Calculated properties

| formula | space group | system | method | remark | result |
|---|---|---|---|---|---|
| orthorhombic zirconium disilicide | Cmcm, No. 63 | vacancy-mediated Al diffusion, substitutional on the Si site, bound to V_Si, lattice parameters c < a < b | r²SCAN | not checked against measurements | solute-vacancy binding energy (positive if they attract) -0.08 eV |
| a shorted capacitor of polar (Pca21) Hf0.5Zr0.5O2 (001) between V-ended VN(111) electrodes | - | 8 cation planes thick, ordered alloy, rock-salt VN strained to fit the film, abrupt single-domain model, polarization counted from cubic fluorite, polarized from bottom to top, with one O moved from the film's outermost layer into the electrode at the top interface, one per 79 Å², neutral cell | RPBE on r2SCAN+rVV10 geometries | the same calculation in r2SCAN+rVV10 missed its lab check; an electrode reconstructed; the vacancy moved or changed its form; the defect may be spread over several sites; includes a change in the film far from the defect | energy to move that O into the electrode 1.54 eV |
| tetragonal (P42/nmc) Hf0.5Zr0.5O2 with Er on 6.25% of the cation sites and compensating vacancies on 1.56% of the O sites | - | clamped to the polar phase's (001) plane at 0% biaxial strain, in its own lowest orientation, one quasi-random Hf15Zr15Er2O63 cell | r2SCAN+rVV10 | the tetragonal cell is distorted, and is tetragonal only on average | mean bond length of O 2.145 Å |
| reaction Al(iPr-amd)(CH3)2* → Al(iPr-amd)(CH3)* + CH3* on Al/Ni-terminated NiAl(110) | - | iPr-amd: N,N'-diisopropylacetamidinate | harmonic transition-state theory on optB88-vdW//rev-vdW-DF2 | the same calculation in rev-vdW-DF2 missed its lab check on barriers | log10 of the reaction probability per collision from the gas (300 °C) -0.9 |
| Sn at the Σ9 (221)[1-10] symmetric tilt grain boundary in fcc Rh | - | Rh-site substitution, solute areal density 2.31 nm⁻² | r²SCAN | - | shortest Sn-Rh distance 2.69 Å; Bader charge of the Sn solute 0.86 e; expansion normal to the boundary, relative to the clean one 0.09 Å |
| GeSe2 (amorphous) | - | reaction Se-Se + CH3OH → Se-OCH3 + H-Se of one molecule with one Se-Se bond, at one 2.36 Å bond picked for a low transition state, with the attacked Se bonded to 1 Ge and 1 Se, and the leaving Se to 1 Se and 1 Ge at an angle of 101° to the bond | r2SCAN on r2SCAN+rVV10 geometries | not checked against measurements; a learned potential made the glass | energy of the molecule beside the bond before it reacts (relative to the free gas and the empty glass) -0.02 eV |
| the reaction Si3H8* → SiH3SiHSiH3* + H* on Si-terminated tetragonal MoSi2(112) precovered with 8.1 Cl per nm² | - | 1.24 nm² cell | rev-vdW-DF2 | the layer has a lower arrangement that the search missed; the surface itself rearranges; the layer rearranges into a higher form than its reference, and a lower one may exist; may include a further rebuilding of the surface | Si-H distance in the transition state (breaking bond) 1.96 Å; magnitude of the transition state's imaginary frequency (rigid slab) 889 cm-1; net Bader charge on the adsorbate in the transition state -0.06 e; zero-point correction to the forward barrier -0.09 eV |
| hexagonal tungsten carbide | P-6m2, No. 187 | WC structure, uniaxial tensile stress along [2-1-10] superimposed on a constant 4 GPa hydrostatic pressure, stress and strain measured from the pressurized state | GGA-PBEsol | - | true tensile stress (at 15% tensile strain) 59.9 GPa; true tensile stress (at 17.5% tensile strain) 64.2 GPa; true tensile stress (at 20% tensile strain) 67.0 GPa; true tensile stress (at 22.5% tensile strain) 67.9 GPa; true tensile stress (at 23.8% tensile strain) 67.8 GPa; true tensile stress (at 25% tensile strain) 67.1 GPa |
| diamond-cubic germanium | - | H_i-Va_Ge pair, global-minimum configuration found for each charge state | HSE | the spin is unsure | transition level above the valence band top at a hydrostatic volume change of -1.5% (-1/-2) 0.445 eV; transition level above the valence band top at a hydrostatic volume change of +1.5% (-1/-2) 0.453 eV; transition level above the valence band top at -2% biaxial strain in the (001) plane in the most favourable orientation (-1/-2) 0.284 eV; transition level above the valence band top at +2% biaxial strain in the (001) plane in the most favourable orientation (-1/-2) 0.236 eV; transition level above the valence band top at -1% strain under uniaxial stress along [110] in the most favourable orientation (-1/-2) 0.337 eV; transition level above the valence band top at +1% strain under uniaxial stress along [110] in the most favourable orientation (-1/-2) 0.409 eV |
| bilayer of α-In2Se3-type In2Te3 (fourfold side down) in AbBcA BaAcB stacking | - | stacking listed bottom to top, anions in uppercase | rev-vdW-DF2 | not checked against measurements; rough, as the gap is nearly or fully closed; a layer's own planes slip at some shifts, so it may keep its form only by symmetry; sensitive to the choice of valence shells | interlayer spacing between the facing atomic planes 3.151 Å |
| (-111)-oriented monoclinic HfO2 after surface hydroxylation (2.3 × 10¹⁴ terminal and 2.3 × 10¹⁴ bridging OH groups/cm²) | - | Sn atom (bonded to 4 N, and to O of the surface) of intact adsorbed Sn(NMe2)4, adsorbed at a surface density of 0.76 × 10¹⁴ per cm² | r2SCAN+rVV10 | at best metastable, as a reacted form is lower | shortest bond length Sn-N 2.07 Å; longest bond length Sn-N 2.16 Å; bond length Sn-O (to the surface) 2.36 Å; height above the adsorbate-free surface's top heavy atom 1.4 Å |
| O-precovered Ru(0001) (0.25 ML, hcp sites, 2×2) | - | surface Ru atom (bonded to O and 9 Ru, and to Ru of the adsorbate; 1.2 Å below the adsorbate-free surface's top heavy atom; one of 2 alike) beside reacted (benzene)(1,3-cyclohexadiene)ruthenium (split into C6H8Ru (on O and Ru) and C6H6 (with no bond to the surface)), adsorbed at a surface density of 0.99 × 10¹⁴ per cm² | r2SCAN on r2SCAN+rVV10 geometries | other products may be lower | Bader charge of Ru (ground state) 0.13 e; Bader charge of Ru (with the core hole, counting its charge) -0.19 e |
| HZO | Pc, No. 7 | Sr_Hf-N_O pair, polar orthorhombic phase, Hf and Zr in alternate (001) planes, charge -1, at a 4-fold site of O, C1 symmetry, local vibrational mode: the only one, mainly a stretch of O-N | HSE06 at r2SCAN's lattice | its lab check passed, but had no case like this; may lie within the host's longitudinal optical band | harmonic wavenumber 864 cm-1 |
| •N≡Si2Ga dangling bond with an added F, near the interface of Si3N4 on polar-face Al0.25Ga0.75N | - | 1.1 Å into amorphous Si3N4 from interface 1 (metal-polar Al0.25Ga0.75N(0001)/Si3N4) | HSE | one site in one model; the site was built around H, so may be tight; a lower structure may be missing; the passivant doesn't stay bonded at the defect; the defect moves or rebonds away from this site; not checked against measurements | binding energy (positive if bound) relative to a free F atom (charge -1 before and after) 1.14 eV; binding energy (positive if bound) relative to a free F atom (Fermi level at mid-gap of Al0.25Ga0.75N) 1.14 eV; binding energy (positive if bound) relative to a free F atom (Fermi level at the CBM of Al0.25Ga0.75N) 2.46 eV |
| SiH3N(CH3)2/NiSi2(111) (Si termination, N(CH3)2 precoverage 3.5 nm⁻²) | - | lateral cell area: 1.15 nm² | rev-vdW-DF2 | this method missed its lab check on clean surfaces; it binds differently on the clean surface | change in adsorption energy from the clean surface (positive if weaker) 0.46 eV |
| zinc blende indium phosphide | - | C_i defect, charge state +2, free-carrier scattering neglected, defect concentration 1 × 10²⁰ cm⁻³ | HSE06 (partly with r2SCAN force constants) + T-matrix and Boltzmann transport | the same calculation in r2SCAN missed its lab check on dopants that give free carriers; the defect's scattering is probably a little low; from a small supercell, whose images affect the defect strongly | lattice thermal conductivity at 200 K 22.4 W/(m K); lattice thermal conductivity at 400 K 13.7 W/(m K); lattice thermal conductivity at 600 K 10.1 W/(m K) |
| aqueous acid attack by H3O⁺ on cluster-modeled WO3 (WO2(OH)-OWO2OH) with hydrolytic W-O bond rupture | - | hydrolytic pathway, 1 M etchant, 4 added explicit waters | PBE0-D3(BJ)/SMD//B3LYP-D4 | this method missed its lab check; the change with temperature is unreliable; the vibrations don't confirm a saddle; the metal has fewer neighbors than in many solids, so may react far more easily than its film; the metal may hold too few waters; ωB97M-V's barriers on metals are below measured ones; forms with a further bridge, which can be much lower, were left out | log10 of the Eyring rate per bond in s⁻¹ (80 °C, 1 mol/L of etchant) 7.1; log10 of the Eyring rate per bond in s⁻¹ (160 °C, 1 mol/L of etchant) 6.2 |
| TaBr5/Al3Ta(110) (Al termination, CH3 precoverage 7.2 nm⁻²) | - | lateral cell area: 1.4 nm² | r2SCAN+rVV10//rev-vdW-DF2 | the same calculation in rev-vdW-DF2 missed its lab check on clean surfaces; an adsorbed state may be short-lived; the layer has a lower arrangement that the search missed; it binds differently on the clean surface | change in adsorption energy from the clean surface (positive if weaker) 2.03 eV |
| amorphous Ta2O5 with 4.7 OH per nm² | - | surface Ta atom (bonded to 6 O; 3.8 Å below the adsorbate-free surface's top heavy atom) beside intact adsorbed MoO2Cl2, coverage 0.79 per nm² | PBEsol ΔSCF on r2SCAN+rVV10 geometries | its lab check passed, but had no case like this; one small patch, and a learned potential made the glass; the surface is metastable, as it has a lower form; less sure for a transition metal in a compound | core-level Ta 4f7/2 binding-energy shift (relative to the substrate's own line) -0.11 eV |
| cobalt at the coincidence-lattice interface of molybdenum (110) with the nitrogen-terminated (0001) face of WC-type TaN | - | solute occupying the most compressed Mo site, one per 1.05 nm², surface cells matched 15:14, rotated by 0.4°, TaN strained 1.4% and -0.7% | r²SCAN | not checked against measurements; an idealized interface, with no sites tried inside the TaN | segregation energy from a substitutional site in bulk Mo (negative if bound) 0.36 eV |
| β-gallium oxide | - | Ge_Ga-Be_Ga pair, charge 0, on the Ga site with 4 O at 1.84 to 1.87 Å, atom: O with 1 Be at 1.73 Å, 1 Ge at 1.76 Å and 1 Ga at 2.00 Å, 1.7 Å from the defect | r²SCAN | - | Bader charge of O (ground state) -1.36 e; change in the Bader charge of O (from the perfect crystal) -0.06 e |
| SiH2N(CH3)2* dissociation to SiHN(CH3)2* + H* on the CoSi2(110) surface exposing both Co and Si | - | - | harmonic transition-state theory on rev-vdW-DF2 | this method missed its lab check on barriers | log10 of the backward rate constant in s⁻¹ (300 °C, per site at unit coverages) 11.8 |
| gas-phase dissociative ionization e⁻ + CrO2(OEt)2 → CrO2(OEt) + OEt⁺ (rearranged) + 2 e⁻ | - | - | ωB97M-V//ωB97X-D3(BJ) | not checked against measurements; the double hybrid and the other functionals disagree | thermochemical threshold energy at 0 K 9.04 eV |
| shorted metal/AlN/metal structure ((0001)-oriented wurtzite film, Ru(0001) electrodes) | - | 8 cation planes thick, hcp Ru strained to fit the film, abrupt single-domain model, with 2/3 N added for each outermost cation at its top interface, polarized toward the top interface | r2SCAN+rVV10 | not checked against measurements; includes any change in the interface's reconstruction | energy change from the stoichiometric interface (relative to N2 at 0 K, uncorrected) -0.96 eV per N added |
| ScF3(100) at its fivefold site | - | reaction Sc* + 3 F* + 3 Htfac(g) → Sc vacancy + Sc(tfac)3(g) + 3 HF(g) (tfac = trifluoroacetylacetonate) at a top Sc atom (originally bonded to 5 F), 1.62 nm² cell | HSE06-D3(BJ)//r2SCAN+rVV10 | r2SCAN+rVV10 missed its lab check on which materials etch; includes a rearrangement of the surface; the vacancy's form may be peculiar to r2SCAN+rVV10 | overall reaction energy per atom removed 4.35 eV |
| amorphous In-Zn oxide (In:Zn = 5:1) | - | O atom (bonded to 3 In; 2.88 Å from the defect) at an O vacancy holding two H (charge 0; as two H on metals; the missing O was bonded to 3 In; nearest metals In at 1.8 Å, In at 2.3 Å, In at 2.4 Å, In at 3.1 Å and In at 3.3 Å) | r²SCAN | not checked against measurements; a learned potential made the glass; with the core hole its sign may differ | initial-state O 1s binding-energy shift (relative to its element's mean in the defect-free film) -0.16 eV; initial-state O 1s binding-energy shift (relative to the same atom without the defect) -0.03 eV |
| *C2H2 + *O → *CHC + *OH on Ir(100) | - | - | RPBE//rev-vdW-DF2 | not checked against measurements | reaction energy (each species adsorbed separately) 0.19 eV |
| tetragonal titanium trialuminide | I4/mmm, No. 139 | Va_Ti-C_i pair, D0_22 structure | r²SCAN | not checked against measurements; probably only metastable against splitting into two defects | formation energy relative to that of C's most stable site (extreme Al-rich limit, where a native defect costs no energy) 0.91 eV; formation energy relative to that of C's most stable site (extreme Ti-rich limit, where a native defect costs no energy) 2.90 eV; formation energy relative to that of C's most stable site (chemical potentials midway between their two extremes) 1.90 eV |
| sapphire (alumina) | - | Y_Al-C_O pair, +3 charge state, S = 1/2, symmetry close to C1 | DD-PBE0 on HSE06 geometries | - | net spin on all the Al atoms 0.07 electrons; net spin on all the C atoms 0.63 electrons; net spin on all the O atoms 0.26 electrons; net spin on all the Y atoms 0.04 electrons |
| luzonite-type Ga3AlAs4 | - | Cl_As defect, chemically ordered alloy, growth conditions giving the lowest formation energy, Δμ(Cl) = -2.26 eV, Δμ(As) = -0.9 eV with respect to elemental Cl and As | r2SCAN with HSE06 band edges | not checked against measurements | formation energy with Fermi level at valence band top (charge +2) 0.54 eV; formation energy with Fermi level at valence band top (charge +1) 1.77 eV; formation energy with Fermi level at valence band top (charge 0) 2.81 eV; formation energy with Fermi level at valence band top (charge -2) 6.88 eV; formation energy with Fermi level in mid gap 2.21 eV |
| the aqueous oxidation of the Si-H bond of Si-H at a corner of a ten-atom cage cut from silicon and capped with H, as on a (111) face (a cluster model of silicon) by H2SO5 | - | 3 further explicit waters, etchant at 1 mol/L, its parts already together, one-step oxidation | PBE0-D3(BJ)/SMD//B3LYP-D4 | this method missed its lab check; B3LYP-D4 and ωB97M-V disagree, so the saddle may be misplaced | Gibbs energy barrier at 25 °C (largest rise from the reactants or any minimum reached first) 100.8 kJ/mol; log10 of the Eyring rate per bond in s⁻¹ (25 °C, 1 mol/L of preassociated etchant) -4.9 |
| acidic hydrolysis of the Si-Si bond of SiF3-SiH3 (Si cluster model) by H3O⁺(aq) | - | explicit solvation by 3 further H2O, 1 mol dm⁻³ etchant, by an associative mechanism | ωB97M-V/SMD//B3LYP-D4 | this method missed its lab check; probably too high, as the hydronium must stay beside the bond | Gibbs energy barrier at 25 °C (largest rise from the reactants or any minimum reached first) 169.8 kJ/mol; log10 of the Eyring rate per bond in s⁻¹ (25 °C, 1 mol/L of etchant) -16.9; log10 of the second-order Eyring rate constant per bond in L mol⁻¹ s⁻¹ (25 °C, dilute limit) -16.9 |